DFT results

formula & space group & case & functional & remark & result \\
\hline
4H-carborundum & P6₃mc & arsenic on the silicon site next to an interstitial nitrogen atom (As_Si–Nᵢ), lowest-energy structure taken separately for each charge & r2SCAN & not checked against measurements & V_rel (q = +1, EF = VBM) 13.6 Å³; relaxation volume ΔV_rel of the +1 charge state, Fermi energy at the conduction band edge 13.9 Å³; strain derivative of the defect formation energy, dE_f/dε, for biaxial tension in the (001) plane, q = +1, EF at the VBM -416 meV/%; lowest slope of formation energy vs. tensile strain among defect orientations, uniaxial stress along [100], charge +1, Fermi level at the valence band maximum -224 meV/%; max ∂E_form/∂ε for [100] uniaxial stress, tension positive, maximum taken over orientations, charge state q = +1, εF = VBM -52 meV/% \\
monoclinic hafnium(IV) oxide & P2₁/c & barium on the hafnium site next to tungsten on the hafnium site (BaHf–WHf), lowest-energy structure taken separately for each charge & HSE06 & not checked against measurements & V_rel (q = -1, EF = VBM) 19.8 Å³; relaxation volume ΔV_rel of the -1 charge state, Fermi energy at the conduction band edge 19.7 Å³ \\
ZB gallium monoarsenide & - & silver on the gallium site (AgGa), lowest-energy structure taken separately for each charge & DD-r2SCAN & - & V_rel (q = -2, EF = VBM) 7.3 Å³; relaxation volume ΔV_rel of the -2 charge state, Fermi energy at the conduction band edge -29.2 Å³; strain derivative of the defect formation energy, dE_f/dε, for biaxial tension in the (001) plane, q = -2, EF at the VBM -39 meV/%; strain derivative of the defect formation energy under uniaxial tension along [110], charge state -2, Fermi level at the VBM -19 meV/% \\
wurtzite GaN & P63mc & Mn on Ga's site next to Zn on Ga's site, in its lowest form at each charge & HSE06 & not checked against measurements & V_rel (q = +1, EF = VBM) 0.3 Å³; relaxation volume ΔV_rel of the +1 charge state, Fermi energy at the conduction band edge 6.4 Å³; strain derivative of the defect formation energy, dE_f/dε, for biaxial tension in the (001) plane, q = +1, EF at the VBM -33 meV/%; strain derivative of the defect formation energy under uniaxial tension along [100], charge state +1, Fermi level at the VBM -11 meV/% \\
α-Al2O3 & R-3c & Ge on Al's site next to a vacancy of Al, in its lowest form at each charge & DD-r2SCAN & the spin is unsure; not checked against measurements & relaxation volume in charge state 0 3.9 Å³ \\
low quartz (silicon(IV) oxide) & - & magnesium on the silicon site next to an interstitial potassium atom (Mg_Si–Kᵢ), lowest-energy structure taken separately for each charge & r2SCAN & depends on the cell's size; not checked against measurements & relaxation volume in charge state 0 45.8 Å³ \\